At the mBEEF level, a neutral N vacancy (site 2 of 6) in Ga3AlN3P in P3m1 (48-atom cell, from the pure elements) (remark: doubtful: it includes the strain energy of another functional's geometry) shows a defect formation energy of 5.9 eV.
According to OFR2, Bi substituting for Ta in Ba3Ta4O12 in Im-3m (1 in 8) (remark: doubtful: it includes the strain energy of another functional's geometry) has a substitution energy of 5.3 eV.
According to WC, a phosphorus-on-sulfur substitution (P<sub>S</sub>) (site 1 of 2) in CdCu<sub>2</sub>GeS<sub>3</sub>Te in Cm, #8 (1 in every 12 substituted) (remark: doubtful: it includes the strain energy of another functional's geometry) has a substitution energy of 1.1 eV.
According to GGA-PBEsol, In<sub>2</sub>AlSi<sub>3</sub>C<sub>3</sub>N<sub>3</sub> in P31m, #157 has an energy of formation of -0.4 eV/atom.
According to TM, the (001) facet of InTa<sub>4</sub>Se<sub>4</sub>S<sub>4</sub> in F-43m, #216 (slab thickness = 5.2 Å) has a work function of 4.5 eV.
At the r²SCAN level, a (010)-oriented slab of Ag<sub>6</sub>Au<sub>2</sub>Sb (about 13 Å thick, orientation given in the ordered crystal's axes, with mercury in place of the outermost silver) shows a work function of 4.4 eV.
According to HSEsol, a neutral S interstitial in Mo3VS3Te5 in P1 (24-atom cell) (remark: doubtful: the cells may differ in a second way, such as a distortion that only some of them made, so their differences needn't come from the stated change) has a density of states within about 0.4 eV of the Fermi level of 0.209 states/eV per atom.
According to HSE, the (010) facet of ZnLa<sub>2</sub>Ca in Immm, #71 (slab thickness = 10.8 Å) has a calculated band gap of 0.0 eV.
At the HSE level, Zn3As2O6 in P21/c shows a calculated band gap of 5.1 eV.
At the GGA-PBEsol level, a neutral vacant copper site (Va<sub>Cu</sub>) (next to 3 Sb) in Cu<sub>2</sub>Ca<sub>2</sub>AsSb in P-6m2, #187 (vs. pure elements, 24 atoms/cell) shows a defect formation energy of 0.0 eV.
At the optB88-vdW level, the (001) surface of La5Ir2 in C2/c (3.6 Å film) (remark: doubtful: it includes the strain energy of another functional's geometry) shows a surface energy of 1.2 J/m2.
At the GGA-PBEsol level, Ni<sub>2</sub>Pd<sub>2</sub>Pt<sub>2</sub>Fe<sub>4</sub>CoMn in Pm, #6 shows a density of states within about 0.4 eV of the Fermi level of 1.083 states/eV per atom, a spin polarisation near the Fermi level of -34.51 %, a largest spin moment on one atom of 2.898 μB and an energy of mixing from MnCoFe6Pd2Ni2 and MnCoPt6Pd2Ni2 in the Pm structure of 14.42 meV/atom.
According to r²SCAN, a neutral Zr vacancy in ScZrSi in P-62m (27-atom cell, from the pure elements) has a defect formation energy of 2.8 eV.
According to GGA-PBEsol, a two-dimensional (2D) nanosheet of ScGeTe<sub>3</sub> has a density of states within about 0.4 eV of the Fermi level of 0.441 states/eV per atom.
At the r2SCAN+D3(BJ) level, an indium-on-germanium substitution (In<sub>Ge</sub>) in post-perovskite magnesium metagermanate (25% In-doped) shows a net spin moment of the cell of 1 μB and a largest spin moment on one atom of 0.216 μB.
At the r2SCAN+rVV10 level, the (110) facet of IrRuO<sub>4</sub> in I4<sub>1</sub>md, #109 (slab thickness = 4.5 Å) shows a density of states within about 0.2 eV of the Fermi level of 0.789 states/eV per atom.
At the PET-OMat-S (machine-learned potential) level, a neutral vacant silicon site (Va<sub>Si</sub>) (14-fold site) in TiZrGeSi<sub>3</sub> in C222<sub>1</sub>, #20 (vs. pure elements, 36 atoms/cell) shows a defect formation energy of 2.0 eV.
At the r2SCAN+D3(BJ)-ATM level, an oxygen-on-fluorine substitution (O<sub>F</sub>) (next to 8 F, 1 La, 1 Na and 2 Sr) in LaSrNaF<sub>6</sub> in P3, #143 (8.33% O-doped) shows a net spin moment of the cell of 1 μB and a largest spin moment on one atom of 0.908 μB.
According to GGA-PBEsol, Bi<sub>4</sub>SnSc<sub>5</sub> in I4/m, #87 has a density of states within about 0.2 eV of the Fermi level of 0.319 states/eV per atom.
According to HSE, a neutral vacant cadmium site (Va<sub>Cd</sub>) (site 1 of 3) in ZnCd<sub>5</sub>Se<sub>5</sub>Te in P3, #143 (36-atom host supercell) (remark: doubtful: the run may have ended in a false, metastable or unconverged electronic or spin state) has a calculated widest gap near the Fermi level of 1.457 eV and a calculated gap between filled and empty levels of 0.000 eV.
At the PBEsol+DMFT level, a neutral vacant manganese site (Va<sub>Mn</sub>) in IrMnBaAs<sub>2</sub> in I-4m2, #119 (25-atom host supercell) (remark: not the ground state) shows a largest lasting moment of a d shell in the paramagnet of 2.835 μB and a largest instantaneous moment of a d shell of 3.187 μB.
According to r²SCAN, a mercury-on-thallium substitution (Hg<sub>Tl</sub>) in SnTl<sub>2</sub>F<sub>2</sub>Cl<sub>4</sub> in C2/m, #12 (1 in every 8 substituted) has a net spin moment of the cell of 1 μB and a largest spin moment on one atom of 0.558 μB.
At the r²SCAN level, a gallium-on-antimony substitution (Ga<sub>Sb</sub>) (8-fold site) in TiLa<sub>3</sub>Sb<sub>5</sub> in P6<sub>3</sub>/mcm, #193 (1 in every 20 substituted) shows a density of states within about 0.4 eV of the Fermi level of 0.381 states/eV per atom.
At the vdW-DF3-opt1 level, the (010) surface of NbV2C in Cmcm (4.4 Å film) shows a density of states within about 0.2 eV of the Fermi level of 1.310 states/eV per atom.
At the PET-OMat-S (machine-learned potential) level, neutral antisite cobalt on the silicon sublattice (Co<sub>Si</sub>) in CoCeSi in P4/nmm, #129 (vs. pure elements, 24 atoms/cell) shows a defect formation energy of 1.7 eV.
At the r²SCAN level, Al<sub>5</sub>As<sub>3</sub>Sb<sub>2</sub> in R3m, #160 (remark: doubtful) shows a mean electron mass of 0.13 m_e.
According to WC, the (0001) facet of BiAs<sub>3</sub> in R-3m, #166 (slab thickness = 3.7 Å) has an ionization energy of 5.2 eV.
According to SevenNet-0+D3(BJ) (machine-learned potential), an arsenic-on-germanium substitution (As<sub>Ge</sub>) (6-fold site) in titanite-type CaGe<sub>2</sub>O<sub>5</sub> in C2/c, #15 (1 in every 8 substituted) has a substitution energy of 2.3 eV.
At the SOGGA level, the (11-20) facet of Rh<sub>4</sub>YMgSb<sub>2</sub> in R-3m, #166 (slab thickness = 11.1 Å) shows a density of states within about 0.2 eV of the Fermi level of 0.601 states/eV per atom.
At the r²SCAN level, the (001) facet of IrPTe in P2<sub>1</sub>3, #198 (slab thickness = 6.0 Å) shows an ionization energy of 5.0 eV.
According to GGA-PBEsol, GaCrTa<sub>6</sub> in Pm-3, #200 has a density of states within about 0.4 eV of the Fermi level of 0.796 states/eV per atom, a spin polarisation near the Fermi level of -10.93 %, a shear modulus (Hill average) of 94.07 GPa, a Young's modulus (Hill average) of 244.2 GPa, an elastic constant C11 of 374.4 GPa and an elastic constant C12 of 114.5 GPa.
At the vdW-DF-cx level, a neutral Au vacancy (site 2 of 7) in SrPtAu11 in P-1 (26-atom cell) shows a density of states within about 0.4 eV of the Fermi level of 0.325 states/eV per atom.